DFT results

[r2SCAN] GaAs (F-43m), Ti on Ga's site at the As core of the Lomer edge dislocation, Burgers vector 1/2⟨110⟩, line along ⟨110⟩, glide plane (001), core structure: 5/7 ring, one defect per 16.0 Å of line (remark: the crystal between the cell's cores is strongly sheared): dNN(Ti) at the dislocation core, q = -1 = 2.59 Å, Löwdin Q(Ti), core site, charge state -1 = 0.84 e, local magnetic moment of Ti at the dislocation core, charge state -1 (Hirshfeld partitioning) = 1.63 Bohr magnetons, distance of the lowest-energy site from the dislocation core centre, charge state -1 = 3.1 Å, ΔV/V (Voronoi) of its most favorable site in the clean core (q = -1) = 18.9 %